r2SCAN + harmonic transition-state theory run on Si DB with three O nearest neighbours near the interface of SiO2/4H-SiC, polar faces, 4.6 Å into the amorphous SiO2 from interface 1, the Si face, (0001), of 4H-SiC against SiO2, total charge 0, reaction: Si• + HF → Si-F + H (remark: one path at one site in one model; the released atom ends up bonded, not free; an end point may not be fully relaxed; more than one step, with one saddle converged; the reactants have a lower arrangement; only H's modes are counted; no tunnelling; not checked against measurements) finished: H/D KIE for the forward step at 125 °C = 4.7, H/D KIE for the forward step at 400 °C = 2.7
r2SCAN + harmonic transition-state theory run on a Si dangling bond (backed by two Si and one O) near the interface of HfO2/SiO2 on Si(001), 0.6 Å into the Si from interface 1, the upper (001) face of Si against SiO2, total charge 0, reaction: Si• + H2O → Si-OH + H (remark: one path at one site in one model; the released atom ends up bonded, not free; an end point may not be fully relaxed; only H's modes are counted; no tunnelling; not checked against measurements) finished: H/D KIE for the forward step at 125 °C = 5.7, H/D KIE for the forward step at 400 °C = 2.8, ratio of reverse rate constants for H and D, k_r(H)/k_r(D), at 125 °C = 1.9, ratio of reverse rate constants for H and D, k_r(H)/k_r(D), at 400 °C = 1.6